Calculated properties

crystal  symmetry  system  theory  ⁶⁷Zn electric quadrupole coupling e²qQ/h [MHz]  η_EFG  Voronoi atomic spin population ρ [electrons]  PAW-sphere s spin population of the atom [electrons]  p contribution to the site's PAW-sphere spin magnetisation [electrons]  d-orbital spin population in the atom's PAW sphere [electrons]
wurtzite ZnO  P63mc  Li on Zn's site next to Na on Zn's site, charge -1, spin 1/2, about C1 symmetry, nucleus: Zn with 4 O at 1.95 to 1.99 Å, 1.99 Å from the atom with the most spin  DFT-HSE06  14.6  0.16  0.005  -0.005  -0.008  0.017